MgGeAs2(101) with an IrO2(101) overlayer / r²SCAN+rVV10 (remark: this method failed a lab check: work of separation) / interfacial work of separation 2.00 J/m2
Pr2O2Se(01-11) with a LaCuOS(001) overlayer / r²SCAN+rVV10 / interfacial work of separation 1.33 J/m2 / shortest nearest-neighbour distance across the interface 1.97 Å / dipole-induced potential shift at the interface 0.58 eV